Calculated properties

With transition-state theory on r²SCAN+rVV10, we obtain for the reaction [C5H7O2]* + Mo(PhEt)2 → [C5H7O2]Mo(PhEt)* + PhEt (Mo(PhEt)2 = bis(ethylbenzene)molybdenum) at a full inhibitor layer of acetylacetone (enol) (bound by Hacac + NH2* → C5H7O2* + NH3; 3.4 per nm²), less one molecule per cell, on amorphous Si₃N₄, surface groups: 4.3 NH₂/nm² + 4.3 NH/nm² (in-plane cell area 1.16 nm², pressure of the gas 10 Pa) (remark: not checked against measurements; crowded by its periodic images; from a constrained structure, not a true saddle; its edge-sharing tetrahedra may be unusually reactive; one patch of a glass that a learned potential made; the slab has a lower form; the top may be a constrained point on the way into the layer; with estimated vibrations) an Arrhenius activation energy for reaction from the adsorbed state (250 °C) of 1.40 eV, a log10 of the forward prefactor in s⁻¹ at 250 °C, with the adsorbed state as the initial state of 11.6 and a log10 of the surface reaction rate constant relative to the adsorbed state, k in s⁻¹, T = 250 °C of -1.9.
With transition-state theory on HSE06-D3(BJ)//r²SCAN+rVV10, we obtain for the reaction O-H* + acetone → O-(acetone·H)* on methylated amorphous SiO2 (a model of SiOCH), with 2.8 Si-CH3 and 1.4 OH per nm² (1.45 nm² cell, gas at 10 Pa) (remark: r2SCAN+rVV10 missed its lab check on sticking probabilities; one patch of a glass that a learned potential made; the slab may have a lower form) an Arrhenius activation energy for reaction from the adsorbed state (250 °C) of 1.90 eV, a log10 of the surface reaction rate constant relative to the adsorbed state, k in s⁻¹, T = 250 °C of -6.3, a log10 kr (reverse reaction, kr in s⁻¹) at 250 °C of -0.4 and a log10 of the forward rate per site in s⁻¹ at 250 °C, ignoring the reverse reaction of -11.4.